Computed values

Formula, Functional, Remark, Result
a single Co adatom on one layer of pseudomorphic Cu on Mo(110), r2SCAN+rVV10, "the adatom is metastable, as it's lower once it enters or rearranges the surface; it's partly embedded in the top layer; the added element's arrangement is assumed", shortest distance to an Cu atom at the most stable adsorption site 2.27 angstrom; zad − z_top(clean) at the lowest-energy site 0.42 angstrom; QTAIM (Bader) charge at the minimum-energy site 0.01 e; absolute Hirshfeld spin moment of the adatom at its most stable site 1.88 μ_B
single Ru adatom on the Cu(100) surface alloy with 25 at.% Ir in the outermost layer, r2SCAN+rVV10, the added element's arrangement is assumed, d_min(adatom–Cu) at the saddle point of the lowest-energy hopping path 2.29 angstrom; height above the topmost atom of the clean surface at the saddle point of the lowest-barrier hop 1.55 angstrom; Bader charge at the transition state of the lowest-barrier hop 0.20 e; magnitude of the adatom's Hirshfeld spin moment at the transition state of the lowest-barrier hop 2.48 μ_B
lone Cu adatom on a coherently strained 2 ML Cu overlayer on Rh(111), PBEsol, the added element's arrangement is assumed, shortest distance to an Cu atom at the most stable adsorption site 2.35 angstrom; zad − z_top(clean) at the lowest-energy site 1.74 angstrom; QTAIM (Bader) charge at the minimum-energy site -0.02 e; absolute Hirshfeld spin moment of the adatom at its most stable site 0.00 μ_B; energy of the hcp hollow relative to the fcc hollow 0.017 eV